We ran DFT (PBEsol) on ordered Cd0.5Zn0.5S0.5Se0.5 (P3m1) and found that its ΔH_f is -0.65 eV atom⁻¹. We ran DFT (PBEsol) on tetragonal CsO2 and found that its ΔH_f is -0.85 eV atom⁻¹. As measured, it has a formation enthalpy of -286.2 kJ/mol (single crystal, 298 K). When ordered Ta0.5Nb0.5C (P-6m2) is calculated with r2SCAN+SOC, the ΔH_f is -0.58 eV atom⁻¹. We ran r2SCAN meta-GGA on PdRuHfSi2 (I-4m2) and found that its ΔH_f is -0.73 eV atom⁻¹. When L12 LuPt3 (Pm-3m) is calculated with r2SCAN meta-GGA, the ΔH_f is -1.12 eV atom⁻¹. When AlAs is calculated with DFT (PBE), the ΔH_f is -0.50 eV atom⁻¹. Measurements on AlAs (F-43m) find a formation enthalpy of -27.8 kcal/mol (298 K). When Zn5Sr (P6/mmm) is calculated with DFT-LDA, the ΔH_f is -0.22 eV atom⁻¹. We ran PET-OMat-S (machine-learned potential) on half-Heusler LiZnAs (F-43m) and found that its ΔH_f is -0.52 eV atom⁻¹. We ran optB88-vdW on elpasolite NaCs2SbCl6 and found that its ΔH_f is -1.82 eV atom⁻¹. When TiMo2 (I4/mmm) is calculated with DFT (PBEsol), the ΔH_f is -0.17 eV atom⁻¹. When Ba2PCl (R-3m) is calculated with DFT (PBEsol), the ΔH_f is -1.71 eV atom⁻¹. When AlB2-type ZrB2 is calculated with DFT (PBEsol), the ΔH_f is -1.08 eV atom⁻¹. In experiments on it, the formation enthalpy is -326.6 kJ/mol (hexagonal, 298 K). When LaB6 (Pm-3m) is calculated with MS2, the ΔH_f is -0.57 eV atom⁻¹. When it is measured, the formation enthalpy is -0.592 eV/atom (cubic hexaboride). When L12-ordered Au3Ag is calculated with SCAN (remark: doubtful: it includes the strain energy of another functional's geometry), the ΔH_f is -0.07 eV atom⁻¹. We ran DFT (PBEsol) on InNa2 (I4/mcm) and found that its ΔH_f is -0.07 eV atom⁻¹. We ran DFT (PBE) on Mo3Ta (P4/mmm) (remark: doubtful: it includes the strain energy of another functional's geometry) and found that its ΔH_f is -0.11 eV atom⁻¹. When SnRhMgLi (F-43m) is calculated with DFT (PBEsol), the ΔH_f is -0.54 eV atom⁻¹. When Ni2Si (I4/mmm) is calculated with DFT-LDA, the ΔH_f is -0.46 eV atom⁻¹. Measurements on Ni2Si (Pnma) find a formation enthalpy of -33.6 kcal/mol, or -0.486 eV/atom (298 K). We ran DFT-LDA on Cu2AgPt (I-4m2) (remark: doubtful: it includes the strain energy of another functional's geometry) and found that its ΔH_f is 0.01 eV atom⁻¹. We ran PW91 on PtNb (P63/mmc) and found that its ΔH_f is -0.14 eV atom⁻¹. When NiCu2In (F-43m) is calculated with DFT (PBEsol), the ΔH_f is -0.02 eV atom⁻¹. We ran PET-MAD-S 1.6 (machine-learned potential) on W3Ti (P4/mmm) and found that its ΔH_f is -0.08 eV atom⁻¹. We ran MACE-MPA-0 (machine-learned potential) on NbVCN (R3m) and found that its ΔH_f is -0.74 eV atom⁻¹. We ran PET-OMat-S (machine-learned potential) on InB2N2P (P3m1) and found that its ΔH_f is -0.09 eV atom⁻¹.